DFT results

Q: What does LDA give for hexagonal NiTe?
A: The density of states within about 0.2 eV of the Fermi level is 0.572 states/eV per atom.

Task: estimate the revPBE result for the (110) face of KHg₂ (space group Imma, #74) (6.7 Å film) (remark: doubtful).
Answer: density of states within about 0.2 eV of the Fermi level 0.289 states/eV per atom

Q: What does PBEsol give for the (110) face of Ru₂FePb (space group Fm-3m, #225) (4.4 Å film)?
A: The density of states within about 0.2 eV of the Fermi level is 1.480 states/eV per atom, the spin polarisation near the Fermi level is 15.15 % and the largest spin moment on one atom is 2.458 μB.

Task: estimate the PBE+D3 result for the (110) face of α-ThSi2-type SrSi₂ (7.9 Å film).
Answer: density of states within about 0.2 eV of the Fermi level 0.477 states/eV per atom

Task: estimate the PW91 result for the (100) face of Ni₃Fe (space group Pmmn, #59) (6.0 Å film).
Answer: density of states within about 0.2 eV of the Fermi level 1.146 states/eV per atom, spin polarisation near the Fermi level -70.94 % and largest spin moment on one atom 2.917 μB

Q: What does PBE give for Hf₃ZrCN (space group Amm2, #38)?
A: The density of states within about 0.2 eV of the Fermi level is 0.504 states/eV per atom.

Q: What does PBEsol give for the (110) face of η-AuSn₄ (space group Ccce, #68) (8.5 Å film) (remark: doubtful)?
A: The density of states within about 0.2 eV of the Fermi level is 0.436 states/eV per atom.

Q: What does r2SCAN give for the (100) face of NiBiP (space group Pca2₁, #29) (12.0 Å film)?
A: The density of states within about 0.2 eV of the Fermi level is 0.356 states/eV per atom.

Task: estimate the PBEsol result for the (311) face of CoCu₂ (space group Fm-3m, #225) (8.2 Å film) (remark: doubtful).
Answer: density of states within about 0.2 eV of the Fermi level 1.281 states/eV per atom

Q: What does PBEsol give for the (10-10) surface of Mn3Ir (space group P63/mmc) (8.8 Å film) (remark: doubtful)?
A: The density of states within about 0.2 eV of the Fermi level is 0.984 states/eV per atom.

Q: What does LDA give for a two-dimensional structure of ordered YCI₀.₅Br₀.₅ (space group Cm, #8) (1 layer)?
A: The density of states within about 0.2 eV of the Fermi level is 0.280 states/eV per atom.

Q: What does PBEsol give for the (11-20) face of TaMoCN (space group P3m1, #156) (8.7 Å film)?
A: The density of states within about 0.2 eV of the Fermi level is 0.371 states/eV per atom.

Task: estimate the RPBE result for the (10-10) face of AuZn (space group P6₃/mmc, #194) (10.2 Å film).
Answer: density of states within about 0.2 eV of the Fermi level 0.173 states/eV per atom

Q: What does WC give for the (001) face of Fe (space group Fm-3m, #225) (5.5 Å film)?
A: The density of states within about 0.2 eV of the Fermi level is 0.802 states/eV per atom, the spin polarisation near the Fermi level is -22.40 % and the largest spin moment on one atom is 2.538 μB.

Q: What does rVV10 give for a two-dimensional structure of TaSTe (space group R3m, #160) (1 layer)?
A: The density of states within about 0.2 eV of the Fermi level is 1.039 states/eV per atom.

Task: estimate the r2SCAN result for the (101) face of CuAl2-type FeSn₂ (4.1 Å film) (remark: not the ground state).
Answer: density of states within about 0.2 eV of the Fermi level 0.608 states/eV per atom, spin polarisation near the Fermi level 7.12 % and largest spin moment on one atom 2.660 μB